Computed values

According to a mean-field microkinetic model on optB88-vdW//rev-vdW-DF2 (worse than guessing on published processes), the Ir(C2H4)2Cp/O2/NH3 thermal ALD process for Ir on Ir(111) (doses: 10 Pa for 2 s then 100 Pa for 10 s then 100 Pa for 10 s, with 5 s purges) (remark: this model missed its lab check; the model has no sink for the precursor's carbon, so any that stays limits growth; no growth of Ir; that may be false, as this functional puts deposition too far uphill; the outcome rests on a by-product's vapour pressure, which is very unsure) has a net Ir growth per cycle (400 °C) of 0.065 atoms/nm².